First-principles data

Formula  Symmetry  Theory  Result
LiTl$_{3}$Pa$_{2}$Se$_{6}$  C2/m, #12  hybrid DFT (HSE06)  theoretical E$_{g}$^dir 2.14 eV
B2 VMn  -  DFT (r2SCAN)  real part of the dielectric function at 633 nm 7.0; imaginary permittivity ε″ at 633 nm 18
RbCuZnF$_{6}$  Imma, #74  DFT (r2SCAN)  electron effective mass m$_{e}$* along the b direction 1.8 m0; c-axis electron effective mass 6.0 m0; m$_{e}$* along a 7.8 m0
Zr3Bi2Sb  Cmcm  r2SCAN+rVV10  V/N 24 Å³ per atom
YPt2Ga3  P6/mmm  DFT (r2SCAN)  N(E$_{F}$) 0.33 per eV per atom
RaNp$_{2}$F$_{11}$  Ibam, #72  r2SCAN+U  theoretical width of the forbidden gap in the insulating spin sub-band 4.74 eV
Sr3OTe2  C2/c  r2SCAN+rVV10  C11 63.2 GPa; C12 18.3 GPa; C13 23.4 GPa; C22 73.8 GPa; C23 28.8 GPa; C33 80.2 GPa
Rb$_{2}$K$_{2}$PdO$_{4}$  C2/m, #12  DFT (r2SCAN)  electron density-of-states effective mass 10 m0; N$_{c}$ at 300 K 8e+20 per cm³; energy offset of the next same-spin conduction band 0.01 eV; hole effective mass 17 m0; hole DOS effective mass 14 m0; effective DOS N$_{v}$ (T = 300 K) 1.3e+21 per cm³
MgAg$_{4}$Sn  C2/m, #12  DFT (r2SCAN)  total DOS at the Fermi energy calculated with SOC 0.25 per eV per atom
Pb$_{2}$Ir$_{2}$O$_{7}$ pyrochlore  -  DFT (r2SCAN)  conduction-band effective mass 2.60 m0
ScPd8Ag2  C2/m  DFT (r2SCAN)  σ$_{abs}$/V for a small spherical nanoparticle in water at λ = 400–700 nm 16 μm²/μm³; σ$_{abs}$/V for a small spherical nanoparticle in water at λ = 700–1350 nm 4.3 μm²/μm³
RbRuS$_{2}$  C2/c, #15  r2SCAN+rVV10  formation energy -0.8 eV/atom